Computed values

monoclinic Ca3Pt2As4 (space group C2/m, No. 12) by r2SCAN meta-GGA => avg. Bader vol. (Ca) 13.8 Å³, avg. Bader vol. (Pt) 27.6 Å³, avg. Bader vol. (As) 24.7 Å³
C12H13ClN2O4 (space group P21) by r2SCAN+rVV10 => avg. Bader vol. (C) 9.8 Å³, avg. Bader vol. (H) 4.4 Å³, avg. Bader vol. (O) 17.3 Å³, avg. Bader vol. (N) 14.5 Å³, avg. Bader vol. (Cl) 31.1 Å³
monoclinic Ba3Sn2Bi2 (space group C2/m, No. 12) by r2SCAN+rVV10 => avg. Bader vol. (Ba) 31.8 Å³, avg. Bader vol. (Sn) 39.9 Å³, avg. Bader vol. (Bi) 49.8 Å³
Rb2LiSrBr5 (space group Cmc21) by r2SCAN+rVV10 => avg. Bader vol. (Rb) 28.3 Å³, avg. Bader vol. (Li) 4.0 Å³, avg. Bader vol. (Sr) 19.5 Å³, avg. Bader vol. (Br) 44.2 Å³
PdPtAgAl (space group P4mm) by r2SCAN meta-GGA => avg. Bader vol. (Pd) 18.8 Å³, avg. Bader vol. (Pt) 20.8 Å³, avg. Bader vol. (Ag) 16.0 Å³, avg. Bader vol. (Al) 4.9 Å³
tetragonal TaPd12Zn3 (space group P4/mmm, No. 123) by r2SCAN meta-GGA => avg. Bader vol. (Ta) 12.5 Å³, avg. Bader vol. (Pd) 15.7 Å³, avg. Bader vol. (Zn) 11.4 Å³
tetragonal CaZn6Al (space group P4/mmm, No. 123) by r2SCAN meta-GGA => avg. Bader vol. (Ca) 14.6 Å³, avg. Bader vol. (Zn) 19.6 Å³, avg. Bader vol. (Al) 12.4 Å³
trigonal Na2CoCuH6 (space group P-3m1, No. 164) by r2SCAN meta-GGA => avg. Bader vol. (Na) 9.7 Å³, avg. Bader vol. (Co) 11.1 Å³, avg. Bader vol. (Cu) 16.8 Å³, avg. Bader vol. (H) 8.9 Å³
triclinic Bi2AuF12 (space group P-1, No. 2) by r2SCAN+rVV10 => avg. Bader vol. (Bi) 12.0 Å³, avg. Bader vol. (Au) 17.7 Å³, avg. Bader vol. (F) 14.6 Å³
tetragonal YRu2Ga2 (space group I4/mmm, No. 139) by r2SCAN meta-GGA => avg. Bader vol. (Y) 15.3 Å³, avg. Bader vol. (Ru) 20.9 Å³, avg. Bader vol. (Ga) 15.6 Å³
monoclinic KAgYCl5 (space group C2/c, No. 15) by r2SCAN+rVV10 => avg. Bader vol. (K) 22.3 Å³, avg. Bader vol. (Ag) 23.9 Å³, avg. Bader vol. (Y) 13.9 Å³, avg. Bader vol. (Cl) 33.4 Å³
tetragonal BaScGa2 (space group P4/mmm, No. 123) by r2SCAN meta-GGA => avg. Bader vol. (Ba) 27.9 Å³, avg. Bader vol. (Sc) 13.0 Å³, avg. Bader vol. (Ga) 29.7 Å³
KGdThTe6 (space group Amm2) by r2SCAN+rVV10 => avg. Bader vol. (K) 22.5 Å³, avg. Bader vol. (Gd) 18.6 Å³, avg. Bader vol. (Th) 22.9 Å³, avg. Bader vol. (Te) 42.1 Å³
tetragonal Ba2NiAuN (space group P4/mmm, No. 123) by r2SCAN meta-GGA => avg. Bader vol. (Ba) 25.6 Å³, avg. Bader vol. (Ni) 19.1 Å³, avg. Bader vol. (Au) 33.5 Å³, avg. Bader vol. (N) 14.4 Å³
C8H20F6N4O6PRh2 (space group P-1) by r2SCAN+rVV10 => avg. Bader vol. (N) 14.2 Å³, avg. Bader vol. (H) 4.8 Å³, avg. Bader vol. (Rh) 13.0 Å³, avg. Bader vol. (C) 8.1 Å³, avg. Bader vol. (P) 2.1 Å³, avg. Bader vol. (O) 15.2 Å³
triclinic C24H26CuO4 (space group P-1, No. 2) by r2SCAN+rVV10 => avg. Bader vol. (Cu) 10.9 Å³, avg. Bader vol. (H) 6.6 Å³, avg. Bader vol. (C) 9.9 Å³, avg. Bader vol. (O) 14.6 Å³
monoclinic Na2YMnSe4 (space group P2/m, No. 10) by r2SCAN meta-GGA => avg. Bader vol. (Na) 9.6 Å³, avg. Bader vol. (Y) 14.7 Å³, avg. Bader vol. (Mn) 12.2 Å³, avg. Bader vol. (Se) 35.8 Å³
AgMn(SO4)2 (space group C2/m) by r2SCAN+U => avg. Bader vol. (Ag) 19.1 Å³, avg. Bader vol. (Mn) 7.9 Å³, avg. Bader vol. (S) 3.5 Å³, avg. Bader vol. (O) 14.4 Å³
tetragonal VAl14 (space group P4_2/mnm, No. 136) by r2SCAN meta-GGA => avg. Bader vol. (V) 14.7 Å³, avg. Bader vol. (Al) 15.9 Å³
triclinic Ac2AgOsO8 (space group P-1, No. 2) by r2SCAN meta-GGA => avg. Bader vol. (Ag) 18.2 Å³, avg. Bader vol. (Ac) 20.5 Å³, avg. Bader vol. (Os) 9.1 Å³, avg. Bader vol. (O) 12.8 Å³
orthorhombic Al2CrS4 (space group Imma, No. 74) by r2SCAN meta-GGA => avg. Bader vol. (Al) 5.2 Å³, avg. Bader vol. (Cr) 10.7 Å³, avg. Bader vol. (S) 26.6 Å³
monoclinic Li2ThS3 (space group C2/m, No. 12) by r2SCAN meta-GGA => avg. Bader vol. (Li) 4.1 Å³, avg. Bader vol. (Th) 20.3 Å³, avg. Bader vol. (S) 33.3 Å³
orthorhombic La3Gd5O12 (space group I2_12_12_1, No. 24) by r2SCAN meta-GGA => avg. Bader vol. (La) 19.5 Å³, avg. Bader vol. (Gd) 15.6 Å³, avg. Bader vol. (O) 16.4 Å³
tetragonal CaRuIrB2 (space group I-4m2, No. 119) by r2SCAN meta-GGA => avg. Bader vol. (Ca) 13.8 Å³, avg. Bader vol. (Ru) 19.0 Å³, avg. Bader vol. (Ir) 21.7 Å³, avg. Bader vol. (B) 11.3 Å³